Computed values

With r2SCAN+rVV10, we obtain for tetragonal GdVO<sub>4</sub>(110) on SiO<sub>2</sub>(001) [I-42d] a work of separation per unit area of 1.12 J/m2 and an interface dipole of -1.33 eV.
With r²SCAN, we obtain for SrAuAl<sub>3</sub> in I4mm, #107 an unsigned quadrupole coupling constant (QCC) of Au of 96.1 MHz and a highest-frequency Au NQR line of 48.1 MHz.
With r²SCAN, we obtain for Pt<sub>2</sub>TiGa in Pmmn, #59 an EFG V<sub>zz</sub> (Pt) of -3.90 ×10²¹ V/m² and a Pt quadrupolar asymmetry parameter η<sub>Q</sub> of 0.59.
With r2SCAN with HSE06 band edges, we obtain for antisite La on the In sublattice (La<sub>In</sub>) in Ruddlesden–Popper BaLa<sub>2</sub>In<sub>2</sub>O<sub>7</sub> (Δμ at the growth limit of lowest defect ΔH<sub>f</sub>) a formation energy at the VBM for charge state +2 of 1.75 eV and a formation energy at the VBM for charge state +1 of 0.78 eV.
With r²SCAN, we obtain for Rb<sub>2</sub>CrH<sub>5</sub> in P4/mmm, #123 a mean-field ordering temperature of 185 K, a Curie–Weiss temperature of -203 K, a spin-wave bandwidth of 31 meV, a maximum magnon velocity v<sub>max</sub> of 17 km/s and a min. magnon speed of 2.1 km/s.
Calculations on p-type conduction in CuZn<sub>2</sub>InSe<sub>4</sub> in I-42m, #121 with HSE06+SOC yield a peak relaxation-time-normalized power factor at room temperature with S at least 100 μV K⁻¹ in absolute value of 7.7 ×10¹⁰ W/(m K² s).
With r2SCAN+rVV10, we obtain for HgIn<sub>4</sub>P<sub>4</sub>S in R3m, #160 a one-dimensional rms displacement of Hg atoms at 298 K of 0.171 Å, a one-dimensional rms displacement of In atoms at 298 K of 0.108 Å, a one-dimensional rms displacement of P atoms at 298 K of 0.103 Å and a one-dimensional rms displacement of S atoms at 298 K of 0.122 Å.
Calculations on MnAl<sub>2</sub>SeS<sub>3</sub> in P1, #1 with r²SCAN yield a one-dimensional rms displacement of Mn atoms at 0 K of 0.051 Å, a one-dimensional rms displacement of Al atoms at 0 K of 0.053 Å, a one-dimensional rms displacement of Se atoms at 0 K of 0.045 Å and a one-dimensional rms displacement of S atoms at 0 K of 0.054 Å.